Computed values

TiV3O8 (C2/m); DFT-r2SCAN; density of states N(E) averaged over approximately E<sub>F</sub> ± 0.4 eV 0.423 states/eV per atom; spin polarization near the Fermi level 99.30 %; highest spin moment of any atom 0.862 μB